Computed values

Calculations on a hexagonal NbN (10-11)/orthorhombic Sr2Sn (001) junction with r2SCAN+rVV10 yield a shortest film–substrate distance of 2.74 angstrom and an interface dipole potential of 1.08 eV.
Calculations on a cubic ScPt (111)/InSe (0001) (P6_3/mmc) junction with r2SCAN+rVV10 yield a shortest film–substrate distance of 2.49 angstrom and an interface dipole potential of -2.36 eV.
With r2SCAN+rVV10, we obtain for a NiAs-type RhTe (10-10)/orthorhombic Pb3O4 (100) junction a shortest film–substrate distance of 2.77 angstrom and an interface dipole potential of -0.07 eV.
Calculations on a cubic PdCu3 (110)/rhombohedral KDyS2 (10-11) junction with r2SCAN+rVV10 yield a shortest film–substrate distance of 2.17 angstrom and an interface dipole potential of 1.51 eV.
With r2SCAN+rVV10, we obtain for Pm-3n V3Sn(110) on P-4m2 InGaP2(100) [zincblende (110)] a shortest film–substrate distance of 2.26 angstrom and an interface dipole potential of -0.85 eV.
Calculations on an AlB2-type YSi2 (11-20)/orthorhombic Pb3O4 (110) junction with r2SCAN+rVV10 yield a shortest film–substrate distance of 1.66 angstrom and an interface dipole potential of -0.56 eV.
Calculations on a cubic CoAl (110)/hexagonal WS2 (0001) junction with r2SCAN+rVV10 yield a shortest film–substrate distance of 2.18 angstrom and an interface dipole potential of 0.41 eV.
With r2SCAN+rVV10, we obtain for a TiSi2 (010) (Cmcm)/hexagonal CaAgP (10-10) junction a shortest film–substrate distance of 2.41 angstrom and an interface dipole potential of 0.26 eV.